With HSE06, we obtain for a sulfur atom occupying an arsenic lattice site complexed with the gallium vacancy (S_As–V_Ga) in zinc blende gallium arsenide (charge 0, spin 1, about Cs symmetry, nucleus: As with 3 Ga at 2.44 to 2.47 Å, 3.61 Å from the atom with the most spin) (remark: the ground state is unsure; the isotropic part lacks core polarization; in a test radical the isotropic part was over 25% off the all-electron value) a principal ⁷⁵As hyperfine value (smallest in size) of 220 MHz, a principal ⁷⁵As hyperfine value (middle in size) of 222 MHz and a principal ⁷⁵As hyperfine value (largest in size) of 360 MHz.